Calculated properties

Al₄AsP₃S₈Se₈ [C2, monoclinic] was studied in DFT (r2SCAN), where its mean distance from the Al site to its 4 nearest neighbours equals 2.338 Å.